First-principles data

Y4AsP2S in P2/m; r²SCAN; resistivity times mean free path along worst axis: 26.3 ×10⁻¹⁶ Ω m²
HgCdSe2 in Pmn21; r²SCAN+rVV10; elastic constant (C44): 10.9 GPa; elastic constant (C55): 11.3 GPa; elastic constant (C66): 11.9 GPa
Ni₂VBO₆ in Pnma; r²SCAN+U shifted to the HSE06 gap; refractive index at long wavelengths: 2.33; electronic permittivity: 5.41; refractive index at 589 nm: 2.48; birefringence at long wavelengths: 0.219; birefringence at 589 nm: 0.273; Abbe number: 9.2
Cr₂V₄S₉ in C2/c; r²SCAN; site moments (Cr): 2.83 μB
Ta₂RhTe₆ in C2/m; r²SCAN+rVV10; computed band gap: 0.00 eV
CaCoO₃ in P1̄; r²SCAN+U; mean Bader basin volume (Ca): 12.0 Å³; mean Bader basin volume (Co): 6.6 Å³; mean Bader basin volume (O): 12.7 Å³
RbYTe4 in P4/nbm; r²SCAN+rVV10; formation energy: -1.11 eV per atom
Mg₅Au₄Ga in P4/mmm; r²SCAN; elastic constant (C11): 101 GPa; elastic constant (C12): 75.6 GPa; elastic constant (C13): 71.4 GPa; elastic constant (C33): 98.2 GPa; elastic constant (C44): 52.5 GPa; elastic constant (C66): 51.7 GPa
Na₂FeCl₄ in Pbam; r²SCAN+U; net magnetic moment: 0.00 μB per atom
ZrTaS₄ in C2/m; r²SCAN+rVV10; states at the Fermi level: 0.36 per eV per atom
Tl₂CeScTe₄ in P2/m; r²SCAN+rVV10; computed band gap: 0.60 eV
Fe₆AlGe in Cmmm; r²SCAN; formation energy: -0.13 eV per atom
Sr₂SiTe₂Se₂ in P2₁/m; r²SCAN+rVV10; distance to the next valence band: 0.62 eV
Na₂CoGeO₄ in Pc; r²SCAN+U; field gradient Vzz (Co): -0.84 ×10²¹ V/m²; field gradient's asymmetry (Co): 0.79; quadrupole coupling size (Co): 8.54 MHz; highest NQR line (Co): 1.71 MHz; field gradient Vzz (Ge): -0.71 ×10²¹ V/m²; field gradient's asymmetry (Ge): 0.40
Sr₃Cu₂RuO₉ in P3̄m1; r²SCAN+U; nearest neighbours (Ru–O): 1.90 Å; nearest neighbours (Cu–O): 1.91 Å; nearest neighbours (Sr–O): 2.68 Å
CaZn2Ga6 in P4/mmm; r²SCAN; width of hyperbolic range: 0.00 eV; mean interband ε2 from 800 to 2500 nm: 70
Sc₃Ni₂Ga₇ in Cmmm; r²SCAN; reflectance (450 nm): 49 %; reflectance (550 nm): 51 %; reflectance (633 nm): 54 %; reflectance (650 nm): 55 %
Cu₂MnSe₄ in Imma; r²SCAN; electrons per atom (filled shells, Cu 3d): 9.6; band centre from the Fermi level (filled shells, Cu 3d): -2.83 eV; electrons per atom (filled shells, Mn 3d): 5.3; band centre from the Fermi level (filled shells, Mn 3d): -3.46 eV; electrons per atom (filled shells, Se 4p): 4.6; band centre from the Fermi level (filled shells, Se 4p): -3.32 eV
LaAgCu₂F₈ in I4̄; r²SCAN+U; mean Bader charge (Ag): 0.83 e; mean Bader charge (La): 2.40 e; mean Bader charge (Cu): 1.40 e; mean Bader charge (F): -0.75 e
CaAgInF6 in P42nm; r²SCAN with spin–orbit coupling; valence spin splitting: 4 meV; valence spin splitting coefficient α: 0.07 eV Å; conduction spin splitting: 0.00 meV
Cs₂Ag₂PaSe₄ in C2/m; r²SCAN+rVV10; volume: 29.9 Å³ per atom
K₂BO₃ in P6₃/mmc; r²SCAN; computed band gap: 1.17 eV
SrScCu₁₀ in Pmmm; r²SCAN; elastic constant (C44): 35.3 GPa; elastic constant (C55): 40.4 GPa; elastic constant (C66): 47.5 GPa
RbYHgTe₃ in Cmcm; r²SCAN+rVV10; distance to the next valence band: 0.10 eV
Cr₃Se₄ in P3̄m1; r²SCAN+rVV10; resistivity times mean free path along worst axis: 104 ×10⁻¹⁶ Ω m²; spin polarisation of current: 100 %
Cs₃LiIrO₄ in C2/c, iridium-193 Mössbauer spectra; r²SCAN; isomer shift against Ir metal (Ir): 1.78 mm/s
SrLa₃O₄Se₃ in Amm2; r²SCAN; density: 5.62 g/cm³
ordered In₀.₈₇₅Ga₀.₁₂₅ in Fm3̄m; r²SCAN; formation energy: 0.03 eV per atom
Sr₂Au₇Ga₁₂ in P3̄; r²SCAN; computed band gap: 0.00 eV
NbSeCl₃ in P2/c; r²SCAN+rVV10; field gradient Vzz (Nb): -13.6 ×10²¹ V/m²; field gradient's asymmetry (Nb): 0.23; quadrupole coupling size (Nb): 105 MHz; highest NQR line (Nb): 17.5 MHz; field gradient Vzz (Se): 39.4 ×10²¹ V/m²; field gradient's asymmetry (Se): 0.24
Cu₂CoMn₃(PO₄)₆ in P1; r²SCAN+U; hole mass (at 4° from the normal to the ac plane): 3.0 m_e; hole mass (at 19° from a): 3.2 m_e; hole mass (at 21° from c): 18 m_e
Sr₂Pb₂ErCu₃O₈ in P4/mmm; r²SCAN+U; volume: 14.2 Å³ per atom